When the reaction Ru(tmm)(CO)3 → Ru(tmm)(CO)2* + CO (Ru(tmm)(CO)3 = tricarbonyl(trimethylenemethane)ruthenium) at a full inhibitor layer of 2,2,6,6-tetramethyl-3,5-heptanedione (enol) (bound by Hthd + NH2* → C11H19O2* + NH3; 1.7 per nm²) on a-Si₃N₄ slab terminated by NH₂ (4.3 nm⁻²) and NH (4.3 nm⁻²) (10 Pa gas pressure, 1.16 nm² cell) is calculated with transition-state theory on ωB97M-V//r²SCAN+rVV10 (remark: not checked against measurements; from a constrained structure, not a true saddle; its edge-sharing tetrahedra may be unusually reactive; one patch of a glass that a learned potential made; the final products' energy is unknown; the slab has a lower form; with estimated vibrations), the log10 of the net rate per site in s⁻¹ at 150 °C, for this reaction in the absence of competing ones is -51.5, the log10 of the net rate per site in s⁻¹ at 250 °C, for this reaction in the absence of competing ones is -41.7 and the log10 of the net rate per site in s⁻¹ at 350 °C, for this reaction in the absence of competing ones is -35.0.
When the reaction HF(g) → HF(surface, split or whole) on surface obtained by adsorbing 5.2 HF per nm² on the bare (101) face of anatase TiO₂ (A = 1.16 nm² per surface cell) is calculated with rev-vdW-DF2//r²SCAN+rVV10 (remark: not checked against measurements), the average reaction energy from zero to this coverage is -1.18 eV and the average ΔE of reaction over the coverage range from 3.4 per nm² to the present coverage is -1.21 eV.
We ran HSE06 ΔSCF on r²SCAN geometries on an In atom (with a share of the trapped electrons; neighbours O at 2.10, 2.23, 2.25, 2.36 and 2.44 Å; nearest metal In at 2.79 Å; 5.1 Å from the defect) at interstitial H (charge -1; as a hydroxyl; nearest metals Zn at 2.4 Å, Ga at 2.5 Å, Ga at 2.5 Å, In at 2.7 Å and Zn at 3.2 Å) in non-crystalline InGaZnO₄ (remark: not checked against measurements; a learned potential made the glass; metals trap two of the electrons, and in HSE06 such forms are almost never as stable as charge +1; includes a lasting rearrangement of the glass; without the cell's charged background, about 0.2 eV higher per unit of positive charge) and found that its In 3d chemical shift in binding energy, referenced to the average of all In sites in the defect-free film is -0.41 eV.
When the reaction Si-N + HCl → Si-Cl + H-N of one molecule with one Si-N bond in a-SiOCN (11 at.% H, Si₄₀O₄₀N₁₈C₁₀H₁₄ supercell) (min. found across such bonds) is calculated with r²SCAN+rVV10 (remark: this method missed its lab check on reaction energies; the glass is a bond-switching model), the ΔEr with respect to the isolated gas molecule and the empty glass host (exothermic if < 0) is -1.14 eV.
When a shorted capacitor of monoclinic (P21/c) HfO2 (001) between Si-ended CoSi2(001) electrodes (8 cation planes thick, clamped to the polar phase's lattice, twofold axis a along the polar phase's long axis, fluorite-type CoSi2 strained to fit the film, abrupt single-domain model) is calculated with PBEsol with a finer k-mesh on r²SCAN+rVV10 geometries (remark: the same calculation in HSE06 missed its lab check; the electrode is strained by up to 5.6%), the interfacial EC − EF (top and bottom average) is 0.60 eV and the ΦBp (mean of top and bottom interfaces) is 3.43 eV.
When magnesium- and silicon-codoped wurtzite AlN, with 16.7% and 16.7% of cation sites occupied, respectively ((0001) epitaxial film, -1% biaxial strain, alloy modeled by one Al₃₂Mg₈Si₈N₄₈ SQS) is calculated with DFT-LDA (remark: not checked against measurements), the cell parameter a is 3.069 Å and the c lattice parameter is 4.985 Å.
We ran B3LYP-D4/C-PCM on the first intermediate in the aqueous cleavage of the Si-O bond of Si(OH)2F-OSi(OH)3 (a cluster model of SiO2) by HF with H3O⁺ (3 further explicit waters, etchant at 1 mol/L, its parts already together, associative path; at this point: adduct) and found that its distance between the central Si and the leaving O is 1.660 Å.
When InMe3 adsorbed on bare bixbyite In2O3(111) (coverage 0.56 per nm², reacted: split into InC2H6 (on O) and CH3 (on O), 1 In-C bond opened) is calculated with RPBE-D3//r²SCAN+rVV10 (remark: not checked against measurements; electrons probably enter the slab's conduction band, so it's sensitive to the cell and method; other products may be lower), the adsorption energy with surface reaction, referenced to the gas-phase molecule (exothermic negative) is -2.08 eV.